{"formula": "a-Ga-Zn-O (cation ratio Ga:Zn = 2:1)", "case": "O atom (bonded to 2 Ga and 2 Zn; 3.69 Å from the defect) at interstitial H (charge -1; as a hydroxyl; nearest metals Ga at 2.5 Å, Ga at 2.5 Å, Zn at 2.9 Å, Ga at 3.0 Å and Ga at 3.2 Å)", "xc": "DFT (r2SCAN)", "remark": "not checked against measurements; a learned potential made the glass; metals trap two of the electrons, and in HSE06 such forms are almost never as stable as charge +1; includes a lasting rearrangement of the glass; without the cell's charged background, about 0.2 eV higher per unit of positive charge; with the core hole its sign may differ", "O 1s XPS binding energy shift (initial-state approximation) referenced to the mean of all O sites in the defect-free film [eV]": 0.94, "O 1s BE shift (initial state only, same atom, defective minus pristine) [eV]": 0.01}
{"formula": "TiAlN2", "sg": "I41/amd", "case": "vacancy-assisted silicon migration, alloy with ordered site occupancy, diffusing atom at a N lattice site, forming a pair with a missing N atom", "xc": "optB86b-vdW on r2SCAN geometries", "remark": "not checked against measurements; activation energies built on it missed their lab check", "migration energy for three-dimensional diffusion [eV]": 3.25, "E_saddle,max (solute hops) − E_min (solute–vacancy pair) [eV]": 1.18}